First-principles data

Pt3Sn/Ru/Pt(111) under −2% strain at 150 °C | Our DFT code (PBE) | lowest second-layer exchange energy: 0.55 eV | atop M–CO stretch frequency: 465 1/cm | desorption temp.: 294 K | Θ_CO: 0.18 ML
Os(0001) with a lattice strain of +1% (25 °C, 1 Pa) | RPBE | lowest second-layer exchange energy: 0.00 eV | O + H barrier height: 1.68 eV | OH + H reaction barrier: 0.83 eV
−2% strained Ir(111) with a surface layer of Rh | RPBE | lowest second-layer exchange energy: 0.03 eV | ΔE(OH) − ΔE_scaling(OH): 0.03 eV
Os3Cu/Ru(0001) (T = 300 °C, p = 100 Pa) | Our DFT code (PBE) | lowest second-layer exchange energy: -0.29 eV | O + H barrier height: 1.86 eV | OH + H reaction barrier: 1.07 eV | decimal logarithm of the time required for cleaning, in s: 4.31
Pt3In/Ir/Re(0001) at +2% strain, 250 °C | RPBE | lowest second-layer exchange energy: 1.12 eV | E_ads(CO): -1.23 eV
Os3Au/Os(0001) (T = 400 °C, p = 10000 Pa) | Our DFT code (PBE) | lowest second-layer exchange energy: 2.20 eV | O + H barrier height: 1.76 eV | OH + H reaction barrier: 1.06 eV | decimal logarithm of the time required for cleaning, in s: -0.04
Pt/Ir/Pt(111) near-surface alloy strained by −1% | RPBE | lowest second-layer exchange energy: 0.40 eV | electrochemical dissolution potential: 1.38 V
Pt/Ru(0001) at −2% strain, 330 °C, 10000 Pa | RPBE | lowest second-layer exchange energy: 1.01 eV | O + H barrier height: 0.70 eV | OH + H reaction barrier: 0.29 eV
Pt-covered Rh(111) strained by −2% at a temperature of 250 °C and a pressure of 10000 Pa | RPBE | lowest second-layer exchange energy: 0.46 eV | O + H barrier height: 0.78 eV | OH + H reaction barrier: 0.21 eV
Pt3In/Re(0001) under −1% strain at 200 °C | VASP (RPBE) | lowest second-layer exchange energy: 1.06 eV | atop M–CO stretch frequency: 428 1/cm | atop CO C-O stretch: 2047 1/cm | desorption temp.: 186 K | Θ_CO: 0.00 ML
Pt/Ag(111), 100 °C, 100 Pa | Our DFT code (PBE) | lowest second-layer exchange energy: -0.04 eV | O + H barrier height: 1.75 eV | OH + H reaction barrier: 0.98 eV | decimal logarithm of the time required for cleaning, in s: 10.5
Pt on Pd(111) at 100 Pa and 250 °C | Our DFT code (PBE) | lowest second-layer exchange energy: 0.01 eV | OH + H reaction barrier: 0.26 eV | decimal logarithm of the time required for cleaning, in s: -2.27
Ni3Pd/Ni(111) under +2% strain at 220 °C | VASP (RPBE) | lowest second-layer exchange energy: 0.56 eV | E_ads(CO): -1.38 eV | atop CO C-O stretch: 2037 1/cm | Θ_CO: 0.40 ML
Ir(111) surface at a temperature of 150 °C and a pressure of 100 Pa | Our DFT code (PBE) | lowest second-layer exchange energy: 0.00 eV | O + H barrier height: 1.05 eV | decimal logarithm of the time required for cleaning, in s: -0.71
Cu/Ru(0001) at −1% strain, 145 °C, 10 Pa | VASP (RPBE) | lowest second-layer exchange energy: 1.31 eV | O + H barrier height: 1.02 eV | decimal logarithm of the time required for cleaning, in s: 1.90
Au3Ag/Au(111) (T = 150 °C, p = 100 Pa) | Our DFT code (PBE) | lowest second-layer exchange energy: -0.19 eV | O + H barrier height: 0.77 eV | OH + H reaction barrier: 0.39 eV | decimal logarithm of the time required for cleaning, in s: 5.86
Pt/Re/Ir(111) slab at T = 50 °C with an applied strain of +2% | VASP (RPBE) | lowest second-layer exchange energy: 0.61 eV | E_ads(CO): -1.13 eV | atop CO C-O stretch: 2066 1/cm
Pt3Ga/Ru(0001) at −1.7% strain, 250 °C | VASP (RPBE) | lowest second-layer exchange energy: 1.06 eV | E_ads(CO): -0.887 eV | atop M–CO stretch frequency: 462 1/cm | atop CO C-O stretch: 2073 1/cm
+1% strained Pt3Sn/Ru(0001) surface at 10000 Pa and 160 °C | Our DFT code (PBE) | lowest second-layer exchange energy: 1.05 eV | O + H barrier height: 0.52 eV | OH + H reaction barrier: 0.36 eV | decimal logarithm of the time required for cleaning, in s: -3.06
Pt3Rh/Rh(111) (T = 250 °C, p = 10000 Pa) | Our DFT code (PBE) | lowest second-layer exchange energy: 0.31 eV | OH + H reaction barrier: 0.22 eV | decimal logarithm of the time required for cleaning, in s: -5.46
Pd3Pt/Ir(111) (T = 25 °C, p = 1000 Pa) | VASP (RPBE) | lowest second-layer exchange energy: 0.57 eV | O + H barrier height: 1.05 eV | OH + H reaction barrier: 0.77 eV | decimal logarithm of the time required for cleaning, in s: 3.47
Os3Au/Ru(0001) at −1% strain, 150 °C, 100 Pa | RPBE | lowest second-layer exchange energy: -0.24 eV | O + H barrier height: 1.67 eV | OH + H reaction barrier: 0.87 eV
Pt3Ga/Re/Ru(0001) at +2% strain, 250 °C | VASP (RPBE) | lowest second-layer exchange energy: 1.62 eV | E_ads(CO): -0.930 eV | atop M–CO stretch frequency: 438 1/cm | atop CO C-O stretch: 2065 1/cm
Pt3Au/Rh/Pd(111) surface | RPBE | lowest second-layer exchange energy: 0.17 eV | electrochemical dissolution potential: 1.35 V
Ru3Pd/Ru(0001) (T = 150 °C, p = 100 Pa) | Our DFT code (PBE) | lowest second-layer exchange energy: 1.23 eV | O + H barrier height: 1.63 eV | OH + H reaction barrier: 1.28 eV | decimal logarithm of the time required for cleaning, in s: 5.63
Au(111) surface at a temperature of 165 °C and a pressure of 100 Pa | RPBE | lowest second-layer exchange energy: 0.00 eV | O + H barrier height: 0.84 eV | OH + H reaction barrier: 0.38 eV
Os3Re on ruthenium (0001) with an interlayer of rhenium at a temperature of 400 °C and a pressure of 100 Pa | VASP (RPBE) | lowest second-layer exchange energy: 0.35 eV | OH + H reaction barrier: 1.15 eV | decimal logarithm of the time required for cleaning, in s: 3.69
Pd3Au/Pd(111) under +1% strain at 250 °C | VASP (RPBE) | lowest second-layer exchange energy: 0.35 eV | E_ads(CO): -1.63 eV | atop M–CO stretch frequency: 435 1/cm | atop CO C-O stretch: 2066 1/cm
Ag(111) surface at a temperature of 300 °C and a pressure of 100 Pa | VASP (RPBE) | lowest second-layer exchange energy: 0.00 eV | O + H barrier height: 0.61 eV | OH + H reaction barrier: 0.52 eV
Pt3Sn/Re/Ir(111), 150 °C | Our DFT code (PBE) | lowest second-layer exchange energy: 1.38 eV | atop M–CO stretch frequency: 437 1/cm | atop CO C-O stretch: 2049 1/cm
Cu/Ir/Ru(0001) slab at T = 190 °C with an applied strain of −0.2% | VASP (RPBE) | lowest second-layer exchange energy: 1.06 eV | E_ads(CO): -0.622 eV | atop M–CO stretch frequency: 401 1/cm | atop CO C-O stretch: 2047 1/cm
Rh/Ru(0001) at +1.5% strain, 290 °C, 10000 Pa | RPBE | lowest second-layer exchange energy: 0.45 eV | O + H barrier height: 1.18 eV | OH + H reaction barrier: 0.85 eV